First-principles data

SbO(AsO₄) [P4₁2₁2], O-site F / the study of a defect in HSE06 (with r²SCAN's lattice and size correction) / HSE06 dopant donor ionization energy EC − ED: 1.18 eV / defect acceptor charge transition level (CTL) relative to EV from the HSE06 hybrid functional: 2.86 eV / min(ET − EV, EC − ET) for the deepest defect level in HSE06: 1.18 eV
CsNaLiAlO₃ [Cc], O-site F / the study of a defect in HSE06 (on r²SCAN's structures) / HSE06 dopant donor ionization energy EC − ED: 0.08 eV / min(ET − EV, EC − ET) for the deepest defect level in HSE06: 0.08 eV
aluminium sulfide [Cc], S-site Cl / the study of a defect in HSE06 (with r²SCAN's lattice and size correction) / HSE06 dopant donor ionization energy EC − ED: 1.27 eV / defect acceptor charge transition level (CTL) relative to EV from the HSE06 hybrid functional: 2.72 eV / min(ET − EV, EC − ET) for the deepest defect level in HSE06: 1.27 eV
Ba₃Sr₃Be₂O₈ [R32], O-site F / the study of a defect in HSE06 (with r²SCAN's lattice and size correction) / HSE06 dopant donor ionization energy EC − ED: 0.32 eV / min(ET − EV, EC − ET) for the deepest defect level in HSE06: 0.32 eV
LiZn₂F₅ [Cmcm], Zn-site In / the study of a defect in HSE06 (with r²SCAN's lattice and size correction) / HSE06 dopant donor ionization energy EC − ED: 1.35 eV / defect acceptor charge transition level (CTL) relative to EV from the HSE06 hybrid functional: 5.22 eV / min(ET − EV, EC − ET) for the deepest defect level in HSE06: 1.35 eV
SrCaO2 [R-3m], F on O's site / a hydrogen-like model (on r²SCAN+rVV10's band mass) (remark: a hydrogen-like estimate) / HSE06 dopant donor ionization energy EC − ED: 0.03 eV / min(ET − EV, EC − ET) for the deepest defect level in HSE06: 0.03 eV
beta-lithium aluminum oxide, Li-site Mg / a hydrogen-like model (on r²SCAN's band mass) (remark: a hydrogen-like estimate) / HSE06 dopant donor ionization energy EC − ED: 0.19 eV / min(ET − EV, EC − ET) for the deepest defect level in HSE06: 0.19 eV
Na2W2O7 [Cmce], F on O's site / the study of a defect in HSE06 (on r²SCAN's structures) / HSE06 dopant donor ionization energy EC − ED: 1.93 eV / defect acceptor charge transition level (CTL) relative to EV from the HSE06 hybrid functional: 4.95 eV / min(ET − EV, EC − ET) for the deepest defect level in HSE06: 1.93 eV
scandium chloride [P6₃/mmc], Sc-site Zr / the study of a defect in HSE06 (on r²SCAN+rVV10's structures) / HSE06 dopant donor ionization energy EC − ED: 1.10 eV / min(ET − EV, EC − ET) for the deepest defect level in HSE06: 1.10 eV